Simulation summary

monoclinic HfO2 in P2_1/c, no. 14, lanthanum on the hafnium site next to a vacancy on the oxygen sublattice (La_Hf–V_O), O site, CN = 3 (Hf), d_avg = 2.08 Å, M = 1 μB (q = +2), 0 μB (q = +1) / DD-r2SCAN / mass-weighted displacement ΔQ between the charge states (+2/+1) 3.60 amu^½ Å / largest displacement of an atom between the charge states (+2/+1) 0.27 Å
clean (0001) surface of ruthenium, reaction [C2H5S]* + Ru(tmm)(CO)3 → [C2H5S]Ru(tmm)(CO)2* + CO (Ru(tmm)(CO)3 = tricarbonyl(trimethylenemethane)ruthenium) at a full inhibitor layer of ethanethiol (bound by EtSH → C2H5S* + ½ H2; 6.3 per nm²), less one molecule per cell,, in-plane cell area 1.57 nm², pressure of the gas 10 Pa / transition-state theory on optB88-vdW//r2SCAN+rVV10 (remark: not checked against measurements; from a constrained structure, not a true saddle; other bonds change too; the top may be a constrained point on the way into the layer; with estimated vibrations) / log10 of the rate constant of the reaction from the adsorbed state in s⁻¹ (250 °C) -14.3
amorphous oxide with a metal composition of In:Ga:Zn = 1:1:4, O atom (bonded to 1 Ga and 3 Zn; 2.81 Å from the defect) at interstitial H (charge -1; as H on metal; nearest metals Zn at 1.7 Å, Zn at 1.8 Å, Zn at 2.2 Å, Zn at 2.7 Å and Zn at 2.9 Å) / r²SCAN (remark: such values missed their lab check; a learned potential made the glass; usually not the lowest form at this charge) / quadrupole coupling C_Q of ¹⁷O -1.36 MHz / field-gradient asymmetry η 0.55
Cu2O(100) with 5.6 bridging OH per nm² (a model of copper's native oxide) versus amorphous SiO2 with 4.1 OH per nm², initial uptake of tricarbonyl(trimethylenemethane)ruthenium after the inhibitor (dimethylamino)trimethylsilane (100 Pa; a full layer wherever it stays), precursor at 10 Pa / transition-state theory on r2SCAN+rVV10 (no better than guessing on published processes) (remark: this method missed its lab check on sticking probabilities; first steps on ideal surfaces, not a film's selectivity; one patch of a glass that a learned potential made; the limits are for a further step that takes 1 s or no time; the reference surface relaxed to a lower form; the slab has a lower form; this approach missed its lab check on selectivity; uptake on SiO2 is rough; uptake on oxidised Cu may be too low) / lower limit of log10 of the uptake rate on oxidised Cu over that on SiO2 (150 °C) -12.0 / lower limit of log10 of the uptake rate on oxidised Cu over that on SiO2 (250 °C) -9.5 / upper limit of log10 of the uptake rate on oxidised Cu over that on SiO2 (150 °C) -8.4 / upper limit of log10 of the uptake rate on oxidised Cu over that on SiO2 (250 °C) -4.6